Formula  Symmetry  System  Method  Remark  Valence band maximum below the vacuum level [eV]
CdSnWO6  P42nm  (100) surface, 7.3 Å film  GAM  -  7.26
CdI4V  -  free-standing 2D crystal  r2SCAN meta-GGA  -  5.46
CdS2Zn (110) surface  Pmn2_1, no. 31  10.2 Å thick film  r2SCAN meta-GGA  -  6.18
Hg2S3Zn (010) surface  Cmc2_1, no. 36  3.5 Å thick film  HSEsol  -  6.16
Cl2CuK  -  film, in (11-20) orientation,, approximately 10 Å thick, indexed in the unit cell of the ordered structure  DFT (PBEsol)  -  5.30
InGaSeTe  P3m1  sheet, 3 layers  r²SCAN+D3(BJ)-ATM  doubtful  5.55
NaScS2  R-3m  (11-20) surface, 5.6 Å film  r2SCAN meta-GGA  -  4.94
HfO6Pb2Ru (100) surface  I4/m, no. 87  5.6 Å thick film  HSE06 hybrid DFT  doubtful: the run may have ended in a false, metastable or unconverged electronic or spin state  5.61
MgPb4Se5 (100) surface  C2/m, no. 12  12.2 Å thick film  DFT (PBEsol)  -  4.38
O2SrZn (100) surface  Pnma, no. 62  11.6 Å thick film  DFT (PBEsol)  -  5.05
Cl2Fr4O (100) surface  I4/mmm, no. 139  11.6 Å thick film  N12  -  1.85
AlSbTe3 (100) surface  P-1, no. 2  8.1 Å thick film  SCAN+rVV10  -  5.47
MoReS4  Cm, no. 8  free-standing 2D crystal, 2 monolayers  r²SCAN+D3(BJ)  doubtful  4.84
Ag2S3 (010) surface  Fdd2, no. 43  12.3 Å thick film  HISS  -  6.32
CdSe3Te2Zn4 (010) surface  Imm2, no. 44  4.2 Å thick film  N12-SX  -  5.40
Lu2Si2O7  P21/c  (010) surface, 10.6 Å film  HISS  -  8.46
S3Sb2  P2_1/c, no. 14  free-standing 2D crystal, layer number N = 1  HISS  -  6.48
Br4Cu2KLi (001) surface  I222, no. 23  4.2 Å thick film  PBEsol+D3(BJ)  -  5.46
Ga2In3P4Sb (010) surface  Cm, no. 8  8.2 Å thick film  DFT (PBEsol)  -  5.15
AuLiS2 (100) surface  C2/m, no. 12  6.7 Å thick film  MS0  -  6.36
AlAsInP (100) surface  Pmn2_1, no. 31  10.2 Å thick film  r²SCAN+rVV10  -  5.61
GeSe10Sn4  C2/m, no. 12  free-standing 2D crystal, layer number N = 1  HSE06+D3  -  6.46
SiTe4Tl2Zn (100) surface  I-42m, no. 121  4.2 Å thick film  HSE06 hybrid DFT  -  5.62
Al2Ga3P4Sb (11-20) surface  R3m, no. 160  5.9 Å thick film  DFT-LDA  -  5.28